NbNi<sub>12</sub>Zn<sub>3</sub> (P4/mmm, #123); r2SCAN meta-GGA; electric field gradient V<sub>zz</sub> at Nb 0.66 ×10²¹ V/m²; η of the EFG at Nb 0.00; magnitude of e²qQ/h at the Nb site 5.11 MHz; highest NQR transition frequency for Nb 0.852 MHz
Sc<sub>3</sub>CoSn<sub>2</sub> (Pnma, #62); HSE06 hybrid DFT; calculated E<sub>g</sub> 0.00 eV
YRhIn (Pnma, #62); r2SCAN meta-GGA; interband imaginary permittivity ε″ at 3 eV 13; interband imaginary permittivity ε″ at 5 eV 6.4
SrCr<sub>10</sub>O<sub>15</sub> (Cmce, #64); r²SCAN+U; C11 281 GPa; C12 117 GPa; C13 117 GPa; C22 270 GPa; C23 127 GPa; C33 289 GPa
GdCoC<sub>2</sub> (Amm2, #38); r2SCAN meta-GGA; average Bader volume per Gd atom 15.2 Å3; average Bader volume per Co atom 12.5 Å3; average Bader volume per C atom 10.6 Å3
tavorite LiV(PO<sub>4</sub>)F; r²SCAN+U; C11 171 GPa; C12 46.3 GPa; C13 45.7 GPa; C22 214 GPa; C23 61.3 GPa; C33 127 GPa
Zr2Re (P42/mnm); r2SCAN meta-GGA; ω<sub>p</sub> 2.09 eV; √⟨v_F²⟩ 1.89 ×10⁵ m/s; resistivity–mean free path product (ρλ) 23.3 ×10⁻¹⁶ Ω m²; smallest principal plasma frequency 2.01 eV; maximum Drude plasma frequency 2.25 eV; figure of merit ρλ along the optimal transport axis 20.0 ×10⁻¹⁶ Ω m²
Ni<sub>6</sub>Co<sub>3</sub>S<sub>8</sub> (Imm2, #44); r2SCAN meta-GGA; C11 160 GPa; C12 50.0 GPa; C13 69.3 GPa; C22 152 GPa; C23 75.1 GPa; C33 132 GPa
Cs4NaMn3Br12 (Im-3m); HSE06 hybrid DFT; calculated E<sub>g</sub> (one spin channel) 4.63 eV
Bi<sub>2</sub>IrO<sub>6</sub> (Pc, #7), 193Ir Mössbauer spectroscopy; r2SCAN meta-GGA; Ir isomer shift relative to Ir metal 0.38 mm/s
stannite Cu<sub>2</sub>ZnGeTe<sub>4</sub>; r²SCAN+rVV10; bulk modulus K 57 GPa
Y4GaC2Bi (P-6m2); r2SCAN meta-GGA; electric field gradient V<sub>zz</sub> at Bi -90.0 ×10²¹ V/m²; η of the EFG at Bi 0.00; magnitude of e²qQ/h at the Bi site 918 MHz; highest NQR transition frequency for Bi 153 MHz
Au<sub>4</sub>Ge<sub>2</sub>Bi<sub>3</sub> (P-1, #2); r2SCAN meta-GGA; average Bader volume per Au atom 23.8 Å3; average Bader volume per Ge atom 17.5 Å3; average Bader volume per Bi atom 25.3 Å3
Au<sub>2</sub>Am(SO<sub>4</sub>)<sub>4</sub> (C2/m, #12); HSE06 hybrid DFT; calculated E<sub>g</sub> 1.93 eV
Ba<sub>2</sub>RhIrN<sub>2</sub> (Pmmm, #47); r2SCAN meta-GGA; ω<sub>p</sub> 4.87 eV; √⟨v_F²⟩ 7.33 ×10⁵ m/s; resistivity–mean free path product (ρλ) 16.0 ×10⁻¹⁶ Ω m²; smallest principal plasma frequency 1.28 eV; maximum Drude plasma frequency 6.10 eV; figure of merit ρλ along the optimal transport axis 11.1 ×10⁻¹⁶ Ω m²
Sr<sub>2</sub>MnCrO<sub>6</sub> (P4/mmm, #123); r²SCAN+U; magnitude of e²qQ/h at the Mn site 5.59 MHz; highest NQR transition frequency for Mn 1.68 MHz; electric field gradient V<sub>zz</sub> at Cr 0.84 ×10²¹ V/m²; η of the EFG at Cr 0.00; magnitude of e²qQ/h at the Cr site 3.04 MHz; highest NQR transition frequency for Cr 1.52 MHz
Zr<sub>2</sub>Ru<sub>3</sub>Ga<sub>2</sub> (C2/m, #12); r2SCAN meta-GGA; closest Ru–Ga contact distance 2.51 Å; closest Zr–Ru contact distance 2.70 Å
Th<sub>4</sub>PdPt<sub>3</sub> (Pmm2, #25); r2SCAN meta-GGA; spectral reflectance R(λ) at 450 nm 41 %; spectral reflectance R(λ) at 550 nm 50 %; spectral reflectance R(λ) at 633 nm 56 %; spectral reflectance R(λ) at 650 nm 57 %
ReCl<sub>6</sub> (R-3, #148); r²SCAN+rVV10; unscreened Drude plasma energy 1.24 eV; smallest principal Drude plasma energy ħω_p 1.17 eV; ħω of the lowest plasmon 0.71 eV; transparency bandwidth above the plasmon resonance 0.43 eV; absorptance averaged over the solar spectrum in the opaque limit 69 %; daylight transmission at 10 nm thickness 42 %
Na2OsBr6 (P21/c); r²SCAN+rVV10; effective electron mass along c* 12 mₑ; electron effective mass along the a axis 29 mₑ
C<sub>12</sub>H<sub>16</sub>BN<sub>6</sub>NaS<sub>3</sub> (P-1, #2); HSE06 hybrid DFT; calculated direct band gap 4.21 eV; calculated band gap including spin-orbit coupling 4.21 eV
C<sub>9</sub>H<sub>16</sub>O (P3<sub>1</sub>, #144); r²SCAN+SOC; valence-band spin splitting 1 meV; conduction-band spin splitting 0.00 meV
Hf4RhAg (P4/mmm); r2SCAN meta-GGA; density of states at the Fermi level 0.51 per eV per atom
LiTaO<sub>3</sub> (C2/m, #12); r2SCAN meta-GGA; bandgap pressure coefficient α<sub>P</sub> 6.2 meV/GPa; calculated band gap volume deformation potential -0.41 eV; calculated V(∂E<sub>g</sub>^dir/∂V) -0.63 eV; bulk modulus 67.2 GPa [observed: LiTaO3 (trigonal, R3c): bulk modulus = 126.36 GPa (298 K, adiabatic, Hill average of single-crystal elastic constants)]
Cs3WCl2F6 (C2/m); HSE06 hybrid DFT; calculated direct band gap 2.23 eV
LiMo<sub>6</sub>Cl<sub>13</sub> (P-1, #2); r²SCAN+SOC; valence-band spin splitting 0.00 meV; k-linear spin-splitting coefficient of the valence band 0.00 eV Å; conduction-band spin splitting 0.00 meV; spin-splitting coefficient α for conduction electrons 0.00 eV Å
C<sub>14</sub>H<sub>22</sub>CoN<sub>4</sub>O<sub>10</sub> (P-1, #2); r²SCAN+rVV10; bulk modulus K 18 GPa
TaMnIrPt (Pmmm, #47); r2SCAN meta-GGA; average Bader volume per Ta atom 12.5 Å3; average Bader volume per Mn atom 10.4 Å3; average Bader volume per Ir atom 18.4 Å3; average Bader volume per Pt atom 18.4 Å3
SbAsF8 (P21/m); HSE06 hybrid DFT; calculated direct band gap 5.65 eV; calculated band gap including spin-orbit coupling 5.45 eV; calculated direct band gap with SOC 5.65 eV
Rb<sub>2</sub>MoSe<sub>3</sub> (C2/m, #12); r²SCAN+rVV10; ΔH<sub>f</sub> -1.00 eV per atom
Hf2TaSi2 (P4/mbm); r2SCAN meta-GGA; average Bader volume per Hf atom 14.1 Å3; average Bader volume per Ta atom 19.0 Å3; average Bader volume per Si atom 19.1 Å3
CuCo<sub>3</sub>(PO<sub>4</sub>)<sub>4</sub> (Pm, #6); r²SCAN+U; Cu 3d PDOS per atom integrated over occupied states 9.1; VBM-referenced center of mass of the occupied Cu 3d partial DOS -3.76 eV; Co 3d PDOS per atom integrated over occupied states 6.8; VBM-referenced center of mass of the occupied Co 3d partial DOS -4.71 eV; P 3p PDOS per atom integrated over occupied states 1.0; VBM-referenced center of mass of the occupied P 3p partial DOS -5.16 eV